Calculations on ordered Cs0.5Li0.5Br (P4/nmm, #129) with hybrid DFT (HSE06) yield a net spin moment of 0.00 Bohr magnetons per atom. With PBEsol, Reuss's bound at 300 K, we obtain for beta-TaON (P21/c) a PBEsol Reuss bulk modulus KR at room temperature of 280 GPa. Calculations on V3ReB4 (Pmm2) with DFT (r2SCAN) yield a G of 234.2 GPa and a modulus of elasticity in tension of 563 GPa. With hybrid DFT (HSE06), we obtain for Bi2SSe2 (Pnma, #62) a calculated E_gap of 1.56 eV. With DFT (r2SCAN), we obtain for Ba3CuKO4 (I4mm, #107) a net spin moment of 0.00 Bohr magnetons per atom. With DFT (r2SCAN), we obtain for As8P8Te4 (P-1, #2) a calculated direct band gap of 1.38 eV. Calculations on half-Heusler GeNiZr with DFT (PBE) yield a V/N of 17.1 Å3/atom. Calculations on GeLi2Ni (P63/mmc, #194) with DFT (r2SCAN) yield an enthalpy of formation of -0.26 eV/atom. With DFT (LDA), we obtain for LiNS4V4 (R-3m, #166) a net spin moment of 0.00 Bohr magnetons per atom. Calculations on CdCrMnO4 (P4122, #91) with r2SCAN+U yield an enthalpy of formation of -1.97 eV/atom. With DFT (r2SCAN), we obtain for O2Rb2 (P63/mmc, #194) (no spin) a G of 14 GPa and a modulus of elasticity in tension of 36 GPa. Calculations on GaO6TeY (P-31c, #163) with DFT (r2SCAN) yield a mass density of 5.76 g cm⁻³, a decomposition energy (negative if stable) of -14 meV per atom and a cohesive energy per atom of 5.17 eV/atom. With r2SCAN+rVV10, we obtain for NaTbS2 (R-3m) a mass density of 4.56 g cm⁻³ and a decomposition energy (negative if stable) of -135 meV per atom. With DFT (PBE), we obtain for NaCoH3 (Pm-3m) a mass density of 3.70 g cm⁻³, a cohesive energy per atom of 2.65 eV/atom and a DOS at the Fermi level of 0.26 per eV per atom. With hybrid DFT (HSE06), we obtain for MgCdTe2 (R3m) a calculated direct band gap of 2.22 eV. With DFT (r2SCAN), we obtain for hexagonal Gd2O3 (P-3m1, #164) a G of 50 GPa and a modulus of elasticity in tension of 135 GPa. In experiments on Gd2O3 (monoclinic, C2/m), the shear modulus is 58 GPa (polycrystal, 293 K, zero porosity, read from graph). In experiments on Gd2O3 (phase not stated), the Young's modulus is 124 GPa (ceramic, containing about 2% Tb, sintered at 1500 C).